CaCu5-type YCo$_{5}$
functional: PBEsol
DOS within ~0.2 eV of E$_{F}$: 1.572 states/eV per atom
degree of spin polarisation around E$_{F}$: -76.80 %
maximum site-projected spin moment: 1.460 Bohr magnetons
lab value: ordered moment = 1.72 μB (CaCu5 type, for Co, 3g site, neutron diffraction)